First-principles data

Formula	System	Functional	Remark	Result
fifth intermediate in the aqueous cleavage of the Si-N bond of Si(NHSiH3)F2-NHSiH3 (a cluster model of silicon nitride) by two HF	3 further explicit waters, etchant at 1 mol/L, its parts already together, associative path; at this point: adduct	ωB97M-V/SMD//B3LYP-D4	-	Wiberg bond index of the Si–N bond to the leaving group 0.47; IAO net charge q(Si) of the central atom 1.91 e; partial charge on the leaving nitrogen from intrinsic atomic orbital analysis -0.93 e; Wiberg bond order of the new Si–O bond 0.54
m-Hf0.5Zr0.5O2 (001) slab in vacuum (P21/c, 6 cation layers)	Hf and Zr in alternate planes, 2×1 cell, bare, doped with 2 Lu for Hf and 1 O vacancy per 53 Å² cell, dopants in the outermost cation layer at the face with the lower vacuum level before doping	r²SCAN+rVV10	not checked against measurements	avg. effective CN of Lu 4.5; avg. bond length (Lu) 2.141 Å; mean Bader charge qB of lutetium 2.08 e; Lu–Lu NN distance 4.09 Å; separation of the closest Lu–V_O pair 2.32 Å; avg. bond-vector change (far from dopants) 0.03 Å
amorphous In-Zn oxide (In:Zn = 1:2)	O atom (bonded to 1 In and 4 Zn; 3.12 Å from the defect) at interstitial H (charge -1; as H on metal; nearest metals Zn at 1.6 Å, Zn at 1.7 Å, In at 2.8 Å, Zn at 2.8 Å and Zn at 3.3 Å)	HSE06 on r²SCAN geometries	such values missed their lab check; a learned potential made the glass; usually not the lowest form at this charge	oxygen-17 quadrupolar coupling C_Q 2.85 MHz
lone Ti adatom on stepped Mg(0001) at the B step (triangular microfacet)	-	r²SCAN+rVV10	this method missed its lab check on metal adatoms; one such structure, met by chance	adsorption energy relative to the gas-phase atom after incorporation into or restructuring of the surface -3.187 eV
gas-phase dissociative electron attachment e⁻ + GaCp3 → GaCp2⁻ (rearranged) + Cp	-	ωB97M-V//ωB97X-D3(BJ)	not checked against measurements	0 K thermochemical limit for the reaction -0.26 eV
amorphous In-Ga-Zn oxide (In:Ga:Zn = 10:1:1)	O vacancy holding one H (charge 0; as H on metal; the missing O was bonded to 2 In and 1 Ga; nearest metals Ga at 2.1 Å, In at 2.4 Å, In at 2.8 Å, In at 3.2 Å and In at 3.5 Å)	hybrid DFT (HSE06)	not checked against measurements; a learned potential made the glass; it may ionize in a larger cell	energy relative to the average of the two neighboring charge states (positive if this form is never stable) 1.63 eV
surface-fluorinated monoclinic ZrO2(-111) (F coverage: 18.0 atoms/nm²)	reaction Zr* + 4 F* + 4 CH3COOH(g) → Zr vacancy + Zr(CH3COO)4(g) + 4 HF(g) at a top Zr atom (originally bonded to 6 F; already out on the surface, 6.4 Å from its lattice site), in a rebuilt form of the surface, 1.33 nm² cell	r²SCAN+rVV10	this method missed its lab check on which materials etch; the surface has many rebuilt forms, and lower ones may exist; the surface is metastable, as it has a lower form	energy of the overall reaction per atom removed 2.90 eV
α-Al2O3	Ca_Al–V_Al, charge -3, spin 1/2, about C1 symmetry, nucleus: Al with 6 O at 1.82 to 1.97 Å, 3.86 Å from the atom with the most spin	DD-PBE0 on HSE06 geometries	-	net unpaired spin inside the atomic Voronoi polyhedron 0.011 electrons
gas-phase ligand exchange Pt(CH3)3Cp + AlCl3 → Pt(CH3)2CpCl + Al(CH3)Cl2	-	ωB97X-D3(BJ)	-	ΔS of reaction at 1 bar and 298 K 6.2 J/(mol K); reaction zero-point energy change ΔE_ZPE -2.4 kJ mol⁻¹
amorphous In-Ga-Zn oxide (In:Ga:Zn = 3:2:1)	O atom (neighbours In at 2.11 Å (which has 6 O), In at 2.16 Å (6 O), In at 2.21 Å (6 O), Zn at 2.22 Å (5 O)), defect-free, quenched sample 6, 1 eV broadening, energy scale calibrated to ZnO's measured peak	r²SCAN with half a core hole	not checked against measurements; a learned potential made the glass	oxygen K-edge photoabsorption cross section at peak 1 of 4 1.15 Mb; cross section at the 2nd of 4 maxima in the O K-edge NEXAFS 0.83 Mb; O K-edge XANES peak cross-section (peak 3 of 4) 0.84 Mb; σ_abs at the 4th of 4 O K-edge maxima 0.84 Mb
GaN	As_N–Fe_Ga, charge 0, spin 5/2, about C3v symmetry, nucleus: Ga with 3 N at 1.93 to 1.94 Å and 1 As at 2.27 Å, 3.8 Å from the atom with the most spin, mean of 3 alike	hybrid DFT (HSE06)	-	CQ(⁶⁹Ga) 5.46 MHz; η 0.32; net unpaired spin inside the atomic Voronoi polyhedron 0.023 electrons; atomic s spin population ρs (PAW sphere) 0.002 electrons; integrated p spin density inside the atomic PAW sphere 0.008 electrons; d-projected spin magnetization within the atom's PAW sphere 0.004 electrons
amorphous In-Ga-Zn oxide (In:Ga:Zn = 1:2:1)	Ga atom (bonded to 4 O at 1.82 to 1.85 Å), defect-free, quenched sample 8	HSE06 on r²SCAN geometries	such values missed their lab check; a learned potential made the glass	⁷¹Ga QCC (C_Q) 14.2 MHz
β-Si3N4(0001) terminated with 6.0 NH2 and 6.0 NH groups per nm²	reaction Ga-N-H* + AlCl3 → Ga-N-AlCl2* + HCl (next cycle's ligand exchange; following N-H* + GaMe3 → N-GaMe2* + CH4 and then N-GaMe2* + NH3 → N-GaMe(NH2)* + CH4 and then N-GaMe(NH2)* + NH3 → N-Ga(NH2)2* + CH4; the grafted Ga is bonded to one N and one NH2 of the surface), 1.50 nm² cell	rev-vdW-DF2//r²SCAN+rVV10	not checked against measurements	reactant adsorption energy (negative if bound) -2.60 eV; reaction energy from separated reactants to separated products at the most favorable site found -0.90 eV
c-In2O3	Mo_In center, charge +2, spin 1/2, on the In site with 6 O at a mean 2.19 Å, about C2 symmetry, nucleus: In with 6 O at 2.14 to 2.42 Å, 3.43 Å from the atom with the most spin, mean of 2 alike	hybrid DFT (HSE06)	-	CQ(¹¹⁵In) 217 MHz; η 0.39; net unpaired spin inside the atomic Voronoi polyhedron 0.003 electrons; atomic s spin population ρs (PAW sphere) 0.002 electrons; integrated p spin density inside the atomic PAW sphere 0.001 electrons
gaseous GaMe(PH3)	name: methyl(phosphine)gallium	G0W0@ωB97X-D3(BJ)//ωB97X-D3(BJ)	not checked against measurements	binding energy of occupied level 8 counted down from the HOMO, degenerate levels counted once 25.2 eV
4H-polytype SiC, (0001) surface with bilayer steps, remaining dangling bonds terminated by H	reaction Al(CH3)3(g) → Al(CH3)2* + CH3* (dissociative adsorption; Al(CH3)2 goes to the C atom and CH3 to the Si atom) at an atom of a step's edge and a top atom bonded to it (bare C and bare Si), 2.62 nm² cell	ωB97M-V//r²SCAN+rVV10	not checked against measurements	adsorption energy before reaction (negative if bound) -0.54 eV
pristine Ir(111) slab	band of the C-H stretch of CH bonded to two C and Ir (the higher in wavenumber of 2 such; 4 modes per cell) at the reacting site after the step RuCp2 → Ru(C5H5)* + C5H5*, 1.0 nm² cell	r²SCAN+rVV10	such values missed their lab check in r2SCAN+rVV10; the product may have lower forms	minimum harmonic wavenumber among the band's modes 3151 1/cm; ν̃_harm of the band's highest-wavenumber component 3180 1/cm
a-InGaZnO (In:Ga:Zn = 1:4:1)	O atom (bonded to 1 In and 2 Ga; 2.89 Å from the defect) at an O vacancy holding two H (charge +2; as one H on metal and a hydroxyl; the missing O was bonded to 1 In, 1 Ga and 1 Zn; nearest metals Ga at 2.0 Å, In at 2.2 Å, Zn at 2.2 Å, Ga at 3.2 Å and Ga at 3.8 Å)	DFT (r2SCAN)	such values missed their lab check; a learned potential made the glass	oxygen-17 quadrupolar coupling C_Q 4.10 MHz; quadrupole asymmetry parameter η 0.74
oxygen vacancy in amorphous mixed In–W oxide, metal ratio In:W = 5:1	mean over 6 sites with 3 In around the O site	hybrid DFT (HSE06)	a learned potential made the glass; probably too shallow; leaves out levels buried in the valence band	filled Kohn-Sham defect level relative to the conduction band minimum, charge 0 -1.69 eV
anatase TiO2(101) with a fluorinated surface of 5.2 terminal and 5.2 bridging F per nm²	etch step *TiF + HCl(g) → *TiF-Cl + H (on 1 O), where Cl is shared with Ti (HCl splitting its H-Cl bond), at a site with one Ti that starts bonded to O at 1.86, O at 1.93, O at 1.93, O at 1.96, O at 2.00 and F at 1.98 Å, 1.16 nm² cell	rev-vdW-DF2//r²SCAN+rVV10	not checked against measurements; a lower path may exist	activation energy Ea with respect to the adsorbed reactant state 1.96 eV; TS energy relative to isolated reactants 1.78 eV; Ea,rev 0.62 eV; overall energy barrier (largest rise from any state to a later one) 1.96 eV
hydroxylated MgO(111) (13.1 bridging OH/nm²)	F atom (in CF; bonded to C) of reacted CF2 (split into CHFO (with OH from the slab, with no bond to the surface) and F (on Mg)), coverage 1.09 per nm²	r²SCAN on r²SCAN+rVV10 geometries	other products may be lower; less sure, as electrons probably drifted into a level that the hole pulls down	Bader charge on F in the core-hole state, including the charge of the hole 0.06 e; adsorbate Bader electron gain in the core-hole state (overstates charge transfer) 0.25
splitting of adsorbed SiHBr2 into adsorbed SiHBr and one bromine adatom on the silicon-terminated (10-11) plane of hexagonal MoSi2	-	harmonic transition-state theory on rev-vdW-DF2	this method missed its lab check on barriers; the surface itself rearranges; the path may not begin at the reactant's pose	log10 of the reverse rate constant in s⁻¹ at 300 °C, per site at unit coverages 6.1
sinoite (Si2N2O)	Sb_Si center, net spin 0 μB at charge +1 and 1 μB at charge 0	HISS	such values missed their lab check	reorganisation energy λ for q = +1, starting at the q = 0 equilibrium geometry 1.97 eV; S (q = +1, from the q = 0 geometry) 63; effective harmonic phonon energy of the q = +1 potential energy curve in the +1/0 configuration coordinate diagram 28 meV; reorganisation energy λ for q = 0, starting at the q = +1 equilibrium geometry 1.92 eV; S (q = 0, from the q = +1 geometry) 51; effective harmonic phonon energy of the q = 0 potential energy curve in the +1/0 configuration coordinate diagram 34 meV
gaseous WF6(thf)	name: hexafluoro(tetrahydrofuran)tungsten	G0W0@ωB97X-D3(BJ)//ωB97X-D3(BJ)	not checked against measurements	binding energy of occupied level 13 counted down from the HOMO, degenerate levels counted once 15.7 eV; binding energy of occupied level 14 counted down from the HOMO, degenerate levels counted once 16.1 eV; binding energy of occupied level 15 counted down from the HOMO, degenerate levels counted once 16.1 eV; binding energy of occupied level 16 counted down from the HOMO, degenerate levels counted once 16.8 eV; binding energy of occupied level 17 counted down from the HOMO, degenerate levels counted once 17.3 eV; binding energy of occupied level 18 counted down from the HOMO, degenerate levels counted once 17.5 eV